First-principles data

HISS predicts that an O vacancy near the a-Al2O3/SnO(001) interface (layer: amorphous Al2O3, distance from interface 2: 1.5 Å, bonded atoms: 3 Al) (remark: one site in one model; one charge is only metastable; a lower structure may be missing; the same calculation in HSE06 missed its lab check) has a transition level above valence band of SnO (+2/+1) of -0.21 eV and a transition level above valence band of SnO (+2/0) of -0.24 eV.